{"formula": "cubic barium platinum silicide (BaPtSi)", "sg": "P2_13, #198", "case": "(001) slab, slab thickness = 6.6 Å", "xc": "CHGNet 0.3.0 (machine-learned potential)", "specific surface energy [J/m2]": 0.48}
{"formula": "monoclinic Mn2SiGe(001) surface", "sg": "P2_1, #4", "case": "slab thickness = 4.6 Å", "xc": "PBE", "specific surface energy [J/m2]": 1.45}
{"formula": "trigonal hafnium tantalum carbide (HfTa2C3)", "sg": "P-3m1, #164", "case": "(10-10) slab, slab thickness = 8.3 Å", "xc": "PET-MAD-S 1.6 (machine-learned potential)", "specific surface energy [J/m2]": 4.03}
{"formula": "cubic intermetallic IrCoAl2(110) surface", "sg": "Fm-3m, #225", "case": "slab thickness = 8.3 Å", "xc": "MACE-MPA-0 (machine-learned potential)", "specific surface energy [J/m2]": 1.96}
{"formula": "rhombohedral Pb2SSe(11-20) surface", "sg": "R-3m, #166", "case": "slab thickness = 6.5 Å", "xc": "PBEsol", "remark": "doubtful: it includes the strain energy of another functional's geometry", "specific surface energy [J/m2]": 0.71}
{"formula": "CoPtSi2", "sg": "Pmc21", "case": "(010) surface, 17.7 Å film", "xc": "MACE-MPA-0 (machine-learned potential)", "specific surface energy [J/m2]": 1.89}
{"formula": "tetragonal cobalt zirconium silicide (Co2ZrSi2)", "sg": "I4/mmm, #139", "case": "(100) slab, slab thickness = 7.4 Å", "xc": "PET-OMat-S (machine-learned potential)", "specific surface energy [J/m2]": 2.42}
{"formula": "TaRu2Al", "sg": "P4/mmm", "case": "(110) surface, 8.7 Å film", "xc": "PET-OMAD-S (machine-learned potential)", "specific surface energy [J/m2]": 2.58}
{"formula": "Pd3Li", "sg": "Pm-3m", "case": "(111) surface, 4.5 Å film", "xc": "PET-OMat-S (machine-learned potential)", "specific surface energy [J/m2]": 1.17}
{"formula": "TiTaGe2Si2", "sg": "C2", "case": "(100) surface, 4.3 Å film", "xc": "rev-vdW-DF2", "remark": "doubtful: it includes the strain energy of another functional's geometry", "specific surface energy [J/m2]": 1.57}
{"formula": "rhombohedral indium aluminum nitride (InAlN2)", "sg": "R-3m, #166", "case": "(10-10) slab, slab thickness = 5.4 Å", "xc": "PBE", "specific surface energy [J/m2]": 1.59}
{"formula": "monoclinic gallium aluminum antimonide (Ga2Al3Sb5)", "sg": "Cm, #8", "case": "(11-20) slab, slab thickness = 8.7 Å", "xc": "PBEsol", "specific surface energy [J/m2]": 0.60}
{"formula": "α-titanium(0001) surface", "sg": "P6_3/mmc, #194", "case": "slab thickness = 11.5 Å", "xc": "PET-OMAD-S (machine-learned potential)", "specific surface energy [J/m2]": 1.92, "experimental value": "Ti (P63/mmc): mean surface energy = 1.7 J/m²"}
{"formula": "β-silicon nitride(0001) surface", "case": "slab thickness = 4.4 Å", "xc": "LDA", "remark": "doubtful: it includes the strain energy of another functional's geometry", "specific surface energy [J/m2]": 3.39, "experimental value": "Si3N4 (phase not stated): mean surface energy = 1.8 J/m² (clean powder)"}
{"formula": "tetragonal yttrium titanium germanide (YTiGe)", "sg": "P4/nmm, #129", "case": "(100) slab, slab thickness = 8.0 Å", "xc": "PBEsol", "specific surface energy [J/m2]": 1.72}
{"formula": "rhombohedral Li2TaSbO6(11-20) surface", "sg": "R-3, #148", "case": "slab thickness = 10.3 Å", "xc": "MACE-MPA-0+D3(BJ) (machine-learned potential)", "specific surface energy [J/m2]": 1.50}
{"formula": "ferrite (iron)", "case": "(111) slab, slab thickness = 12.2 Å", "xc": "CHGNet 0.3.0 (machine-learned potential)", "specific surface energy [J/m2]": 1.72, "experimental value": "Fe (Im-3m): mean surface energy = 1.95 J/m² (in ultra high vacuum or helium)"}
{"formula": "hexagonal indium (In)", "sg": "P6_3/mmc, #194", "case": "(0001) slab, slab thickness = 13.6 Å", "xc": "LDA", "specific surface energy [J/m2]": 0.50, "experimental value": "In (I4/mmm): mean surface energy = 0.63 J/m² (generally measured just below the melting point)"}
{"formula": "monoclinic scandium aluminum nitride (Sc5AlN6)", "sg": "C2/m, #12", "case": "(100) slab, slab thickness = 20.1 Å", "xc": "PET-OMAD-S (machine-learned potential)", "specific surface energy [J/m2]": 1.22}
{"formula": "AlGaAs2", "sg": "Cm", "case": "(010) surface, 9.9 Å film", "xc": "AM05", "remark": "doubtful: it includes the strain energy of another functional's geometry", "specific surface energy [J/m2]": 0.63}
{"formula": "tetragonal WGeSi(110) surface", "sg": "I4mm, #107", "case": "slab thickness = 9.3 Å", "xc": "PBE", "specific surface energy [J/m2]": 1.92}
{"formula": "cotunnite (lead(II) chloride)", "sg": "Pnma, #62", "case": "(100) slab, slab thickness = 11.3 Å", "xc": "WC", "remark": "doubtful: it includes the strain energy of another functional's geometry", "specific surface energy [J/m2]": 0.54}
{"formula": "hcp Ag", "sg": "P63/mmc", "case": "(0001) surface, 7.2 Å film", "xc": "PET-MAD-S 1.6 (machine-learned potential)", "specific surface energy [J/m2]": 0.91, "experimental value": "Ag (Fm-3m): mean surface energy = 1.14 J/m²"}
{"formula": "monoclinic CsGeBr2Cl(010) surface", "sg": "Cm, #8", "case": "slab thickness = 16.0 Å", "xc": "BLYP", "remark": "doubtful: it includes the strain energy of another functional's geometry", "specific surface energy [J/m2]": 0.01}